We ran r2SCAN+rVV10 on the reaction OH* + BuSH → SBu* + H2O (BuSH = butanethiol) on dimerized Si(100)-(2×1) slab bearing one OH per dimer along one side of the row and one H per dimer along the other (1.18 nm² of surface per supercell) (remark: this method missed its lab check on barriers) and found that its reaction barrier from the adsorbed state is 1.07 eV and its TS energy relative to separated reactants is 0.42 eV.

We ran HSE06-D3(BJ)//r2SCAN+rVV10 on the reaction N-Hf(NH2)(NMe2)2* + NH3 → N-Hf(NH2)2(NMe2)* + HNMe2 (co-reactant's ligand exchange; following N-H* + Hf(NMe2)4 → N-Hf(NMe2)3* + HNMe2 and then N-Hf(NMe2)3* + NH3 → N-Hf(NH2)(NMe2)2* + HNMe2; the grafted Hf is bonded to one NH and one NH2 of the surface) on beta-Si3N4 (0001) surface, 6.0 NH2/nm² + 6.0 NH/nm² (slab model with a 1.50 nm² lateral cell) (remark: r2SCAN+rVV10 missed its lab check on barriers) and found that its energy barrier measured from the adsorbed state is 0.81 eV, its transition state energy with respect to the isolated reactants is 0.21 eV, its E_a,rev (from adsorbed products) is 0.39 eV and its E_a,overall incl. desorption (largest energy increase from any state to a later one) is 0.84 eV.

When the etch step (*O)3Si(CH3) + HF(g) + NH3(g) → (*O)3SiF + CH4(g) + NH3(g) (HF replacing CH3, with NH3 as the proton's relay) on amorphous SiO2 with 4.1 Si-CH3 per nm² (at the Si that starts bonded to O at 1.61, O at 1.64, O at 1.66 and C at 1.84 Å, whose 1.84 Å bond breaks, 1.45 nm² cell) is calculated with RPBE//r2SCAN+rVV10 (remark: r2SCAN+rVV10 missed its lab check on barriers; a higher saddle may lie on the way; may include the release of crowding strain; one patch of a glass that a learned potential made; one site of one small amorphous model; the saddle covers only a later part of the step), the activation energy E_a with respect to the adsorbed reactant state is 1.91 eV and the barrier height relative to the separated reactants is 1.30 eV.

When the reaction Mg-O + H2O → Mg-OH + H-O of one molecule with one Mg-O bond in a-CaMgSi2O6 (at one 1.97 Å bond picked as typical, with the attacked Mg bonded to 6 O, and the leaving O to 1 Si, 1 Mg and 1 Ca at angles of 101° and 129° to the bond) is calculated with r2SCAN on r2SCAN+rVV10 geometries (remark: barely checked against measurements; a learned potential made the glass; other bonds change too; probably about 0.2 eV too low, to judge by coupled cluster on molecules; the search is unsure in glasses with a metal; includes the molecule's move from another atom, where it may react more easily; the attacked bond doesn't fully break), the barrier height from the molecule's lowest-energy configuration adjacent to the bond is 1.34 eV.

We ran r2SCAN+rVV10 on the etch step *Hf + *OH + HBr(g) → *Hf-Br + H2O(g) (HBr turning OH into H2O; once the site has reacted with 1 HBr) on bare amorphous HfO2 (1.19 nm² cell) (remark: not checked against measurements; one patch of a glass that a learned potential made; the barrier may be largely the molecule's release from another site) and found that its energy barrier from the adsorbed state is 1.45 eV, its TS energy relative to separated reactants is 0.74 eV and its reverse activation barrier relative to the adsorbed products is 0.73 eV.

We ran r2SCAN+rVV10 on the reaction Ti(NMe2)4 → Ti(NMe2)3* + NMe2* (dissociative adsorption) on adsorbate-free Cu(111) (slab model with a 0.88 nm² lateral cell) (remark: this method missed its lab check on barriers; crowded by its periodic images) and found that its energy barrier measured from the adsorbed state is 0.68 eV, its transition state energy with respect to the isolated reactants is -0.85 eV, its energy barrier of the reverse step is 0.34 eV and its overall energy barrier (largest rise from any state to a later one) is 0.68 eV.

When the etch step (*Si)2(*SiH)Ge(OH) + H2O(g) → (*Si)2Ge(OH)2 + *SiH2 (H2O breaking the Ge-Si dimer bond) on H/Si0.5Ge0.5(100)-(2×1) at a coverage of one H on each dimer atom (Ge site, starting coordination 1 O (1.81 Å) + 3 Si (2.40, 2.42, 2.46 Å), rupture of the 2.46 Å bond, lateral cell area 1.22 nm²) is calculated with r2SCAN+rVV10 (remark: this method missed its lab check on barriers; one random arrangement of the alloy), the activation energy E_a with respect to the adsorbed reactant state is 1.47 eV, the barrier height relative to the separated reactants is 0.95 eV and the E_a (reverse) is 1.32 eV.

When the etch step Cl2(g) → 2 Cl (each on 1 Ge) (Cl2 breaking its Cl-Cl bond) on clean Ge(100) surface in the p(2×2) buckled-dimer reconstruction (periodic surface cell, 1.28 nm² in area) is calculated with r2SCAN+rVV10 (remark: not checked against measurements; no saddle was found), the reaction barrier with respect to the path's starting point is 0.00 eV.

When the reaction SiH4(g) → SiH3* + H* (dissociative adsorption; SiH3 goes to the Sn atom and H to the Ge atom) at neighbouring atoms of two dimers in one row (bare Ge and bare Sn) on clean Ge(001)-(2×1) (slab model with a 2.56 nm² lateral cell) is calculated with HSE06-D3(BJ)//r2SCAN+rVV10 (remark: r2SCAN+rVV10 missed its lab check on barriers), the energy barrier measured from the adsorbed state is 0.86 eV, the transition state energy with respect to the isolated reactants is 0.38 eV, the energy barrier of the reverse step is 1.37 eV and the overall energy barrier (largest rise from any state to a later one) is 0.86 eV.

We ran PBE0-D3(BJ) on r2SCAN+rVV10 geometries on the reaction As-As + H2O → As-OH + H-As of one molecule with one As-As bond in a-As2Se3 (at one 2.52 Å bond picked for a low transition state, with the attacked As bonded to 2 Se and 1 As, and the leaving As to 2 Se and 1 As at angles of 86° and 96° to the bond) (remark: barely checked against measurements; a learned potential made the glass; other bonds change too; probably about 0.2 eV too low, to judge by coupled cluster on molecules; the highest of 2 saddles) and found that its barrier height from the molecule's lowest-energy configuration adjacent to the bond is 0.73 eV.

We ran ωB97M-V//r2SCAN+rVV10 on the reaction Cl* + H* → HCl(g) (recombinative desorption) at two bonded surface atoms (Si-Cl and C-H) on 4H-SiC(11-20) that is otherwise covered with H (slab model with a 1.07 nm² lateral cell) (remark: r2SCAN+rVV10 missed its lab check on barriers; no saddle was found) and found that its ΔE‡ is 4.15 eV.

When the reaction O-H* + O-AlMe(OiPr)* → (O)2Al(OiPr)* + CH4 (later ligand exchange; following O-H* + AlMe2(OiPr) → O-AlMe(OiPr)* + CH4; the grafted Al is bonded to two O of the surface) on amorphous InGaZnO4 with 6.9 OH per nm² (1.16 nm² cell) is calculated with RPBE//r2SCAN+rVV10 (remark: r2SCAN+rVV10 missed its lab check on barriers; one patch of a glass that a learned potential made), the ΔE‡ is 1.99 eV and the E_a,rev (from an intermediate) is 1.69 eV.

When the reaction Hf(NMe2)4 → Hf(NMe2)3* + NMe2* (Hf(NMe2)4 = tetrakis(dimethylamido)hafnium) on Mo(110) + (2×1)-O(3-fold hollow) at θ = 1/2 (1.12 nm² of surface per supercell) is calculated with RPBE//r2SCAN+rVV10 (remark: r2SCAN+rVV10 missed its lab check on barriers; from a constrained structure, not a true saddle; the adsorbed molecule has a nearly broken bond), the reaction barrier from the adsorbed state is 0.31 eV.

We ran ωB97M-V//r2SCAN+rVV10 on the etch step *TiF2 + *O + HF(g) + HF(g) → *TiF2-F + *O-H + HF(g) (HF splitting its H-F bond over TiF2 and O, with a second HF as the proton's relay) on fluorinated rutile TiO2(110) surface with 5.2 terminal and 5.2 bridging F atoms per nm² (site containing one Ti center with initial ligands O (1.86, 1.90, 1.90, 2.02 Å) and F (1.97, 1.97 Å), 1.15 nm² slab cell) (remark: not checked against measurements; sensitive to the slab's thickness; the surface is metastable, as it has a lower form) and found that its energy barrier from the adsorbed state is 1.31 eV, its TS energy relative to separated reactants is 0.73 eV and its reverse activation barrier relative to the adsorbed products is 0.51 eV.

We ran optB88-vdW//r2SCAN+rVV10 on the reaction PhPO3H2 → C6H6O3P* + H* (by C-H scission; PhPO3H2 = phenylphosphonic acid) on clean tungsten (110) surface (1.13 nm² of surface per supercell) (remark: r2SCAN+rVV10 missed its lab check on barriers) and found that its reaction barrier from the adsorbed state is 0.95 eV and its TS energy relative to separated reactants is -2.61 eV.

When the reaction NH2* + H* → NH* + H2(g) (elimination from an adsorbed fragment; the group's H leaves with the other site's H) at two neighbouring top atoms (Al-NH2 and Al-H) on H-precovered AlN(0001), reaction site excepted (75% H coverage of the top-layer atoms, lateral cell area 1.00 nm²) is calculated with HSE06-D3(BJ)//r2SCAN+rVV10 (remark: not checked against measurements; the surface rearranged as it relaxed), the ΔE‡ is 1.48 eV and the E_a,rev (from adsorbed products) is 0.82 eV.

We ran HSE06-D3(BJ)//r2SCAN+rVV10 on the reaction PH3(g) → PH2* + H* (dissociative adsorption) at the two atoms of one dimer (bare Si and bare Si) on clean Si(001)-2×1 with a single P atom at the nearest non-bonded equivalent surface site (slab model with a 2.36 nm² lateral cell) (remark: r2SCAN+rVV10 missed its lab check on barriers; the adsorbed state is at another site) and found that its energy barrier measured from the adsorbed state is 0.82 eV.

We ran rev-vdW-DF2//r2SCAN+rVV10 on the reaction O-H* + HfCp2Cl2 → O-Hf(C5H5)Cl2* + CpH (HfCp2Cl2 = dichlorobis(cyclopentadienyl)hafnium) on amorphous WO3 with 4.1 OH/nm² (model of the native oxide on W) (1.46 nm² of surface per supercell) (remark: r2SCAN+rVV10 missed its lab check on barriers; a lower path may exist; one patch of a glass that a learned potential made) and found that its reaction barrier from the adsorbed state is 1.25 eV and its TS energy relative to separated reactants is 0.36 eV.

When the ligand transfer F* + Sn(acac)2 → acac* + SnF(acac), which hands acac to a top In atom (originally bonded to 3 O and 3 F) on fluorinated bixbyite In2O3(111), with 3.4 F per nm² (1.78 nm² cell) is calculated with rev-vdW-DF2//r2SCAN+rVV10 (remark: r2SCAN+rVV10 missed its lab check on barriers; a higher saddle may lie on the way; a lower path may exist; the barrier may be largely the molecule's release from another site), the energy barrier from the adsorbed state is 0.88 eV, the TS energy relative to separated reactants is -0.21 eV and the reverse activation barrier relative to the adsorbed products is 1.18 eV.

When the reaction Mo(PhEt)2 → C16H19Mo* + H* (by C-H scission; Mo(PhEt)2 = bis(ethylbenzene)molybdenum) on clean ruthenium (0001) surface (1.01 nm² of surface per supercell) is calculated with RPBE//r2SCAN+rVV10 (remark: r2SCAN+rVV10 missed its lab check on barriers; crowded by its periodic images; the adsorbed molecule has a nearly broken bond), the reaction barrier from the adsorbed state is -0.02 eV.

We ran rev-vdW-DF2//r2SCAN+rVV10 on the reaction O-H* + SiPh(OMe)3 → O-SiPh(OMe)2* + MeOH (first ligand exchange) on hydroxylated α-Al2O3(0001), with 15.3 bridging OH per nm² (1.37 nm² cell) (remark: r2SCAN+rVV10 missed its lab check on barriers; a higher saddle may lie on the way) and found that its energy barrier measured from the adsorbed state is 1.26 eV, its transition state energy with respect to the isolated reactants is 0.25 eV, its E_a,rev (from adsorbed products) is 1.44 eV and its E_a,overall incl. desorption (largest energy increase from any state to a later one) is 1.26 eV.

When the reaction [C4H10N]* + Ru(tmm)(CO)3 → [C4H10N]Ru(tmm)(CO)2* + CO (Ru(tmm)(CO)3 = tricarbonyl(trimethylenemethane)ruthenium) at a full inhibitor layer of butylamine (bound by BuNH2 → C4H10N* + ½ H2; 5.6 per nm²) on TiN(100) (clean surface) (1.78 nm² of surface per supercell) is calculated with optB88-vdW//r2SCAN+rVV10 (remark: not checked against measurements; from a constrained structure, not a true saddle; its electronic state is in doubt), the reaction barrier from the adsorbed state is 3.91 eV.